{"formula": "oxidation of the Si-Si bond in the silicon cluster model Si(SiH₃)₂(OH)-SiH₃ by Br₂ in aqueous solution", "case": "single-step oxidation in 1 M etchant, 3 extra water molecules treated explicitly", "xc": "ωB97M-V/C-PCM//B3LYP-D4", "remark": "this method missed its lab check; a structure keeps a stray imaginary mode", "ΔG of the reactant complex vs. separated reactants (25 °C) [kJ/mol]": 24.0}
{"formula": "the aqueous cleavage of the Ga-P bond of GaCl2(H2O)-PH2 (a cluster model of GaP) by OH⁻", "case": "3 further explicit waters, etchant at 1 mol/L, hydrolysis", "xc": "LC-ωPBE-D3(BJ)/SMD//B3LYP-D4", "remark": "this method missed its lab check; includes the metal's uptake of water; the metal may hold too few waters", "ΔG of the reactant complex vs. separated reactants (25 °C) [kJ/mol]": -62.4, "Gibbs energy at 25 °C of the activated complex (forming Ga···O, breaking Ga···P, transfer of H) minus that of the isolated reactants [kJ/mol]": 49.6, "ΔG_PC relative to isolated reactants (T = 25 °C) [kJ/mol]": -67.7}